Calculated properties

hybrid DFT (HSE06) gives Rb4O8I3Cl in Imm2 an average distance between I and its 2 nearest neighbours of 1.859 Å.
DFT (r2SCAN) predicts that Bi₄Se₄I₃Cl in Pm has an average distance between I and its 2 nearest neighbours of 3.226 Å and an average distance between Cl and its 2 nearest neighbours of 2.912 Å.
r²SCAN+D3(BJ) gives Br₄I₃Cl in Imm2 an average distance between I and its 2 nearest neighbours of 2.703 Å.